With r²SCAN+rVV10, we obtain for the reaction GeCl2(g) + H* → GeHCl2* (insertion in a surface bond) at a surface Ge atom on hydrogen-passivated germanium (110) surface (lateral cell area of 1.36 nm²) a r(Ge-Ge), bond formed, in the product geometry of 2.45 Å and a d_Ge-H (new bond, final state) of 1.53 Å. With r²SCAN+rVV10, we obtain for the reaction Ge-H* + GeH4 → Ge-GeH3* + H2 on Si0.5Ge0.5(100)-(2×1), with one H on each dimer atom (1.22 nm² cell) (remark: one random arrangement of the alloy) a length of the new Ge-Ge bond in the product of 2.42 Å.